First-principles data

[PBE] NaCl-type barium selenide, under biaxial strain of +0.8% in the (001) plane: ρ = 4.775 g/cc, average nearest-neighbor distance ⟨dNN⟩ = 3.327 angstrom, minimum first-shell distance around Se = 3.327 angstrom, distance from Se to its farthest first-shell neighbor = 3.362 angstrom, lattice strain perpendicular to the (001) planes = -0.261 % [measured: unstrained BaSe (B1, Fm-3m): density 5.02 g/cm³]
[PBE] Sr2HfNbO6 (P4/mmm): volume per atom = 14 Å^3/atom